Calculated properties

compound & system & theory & remark & log10 of the net rate per site in s⁻¹, ignoring competing reactions (150 °C) & log10 of the net rate per site in s⁻¹, ignoring competing reactions (250 °C) & log10 of the net rate per site in s⁻¹, ignoring competing reactions (350 °C) \\
\hline
bare Cu(111) slab & reaction [C4H11O3Si]H* + Hf(NMe2)4 → [C4H11O3Si]Hf(NMe2)3* + HNMe2 (Hf(NMe2)4 = tetrakis(dimethylamido)hafnium) at a full inhibitor layer of butyltrihydroxysilane (bound by Si(nBu)(OH)3 → SiC4H11O3* + ½ H2; 5.4 per nm²), 1.48 nm² supercell, gas pressure 10 Pa & transition-state theory on optB88-vdW//r2SCAN+rVV10 & not checked against measurements; from a constrained structure, not a true saddle; the final products' energy is unknown; the reference layer relaxed to a lower form; with estimated vibrations & -52.5 & -43.5 & -37.4 \\